Calculations on ZnZrNb2O8 [C2/c] with HSEsol yield a formation enthalpy of -2.8 eV/atom.
With r2SCAN meta-GGA, we obtain for the (100) surface of FePd5 [Cmmm] a work function φ of 4.8 eV.